Crystal; Space group; Case; Functional; Strain-induced change in total energy [meV atom⁻¹]; Average of the two in-plane principal stresses (tension taken as positive) [GPa]
ordered Cd0.5Hg0.5Br2; P-4m2, tetragonal; -0.75% (001) biaxial strain; PBE+D3; 0.240; -0.154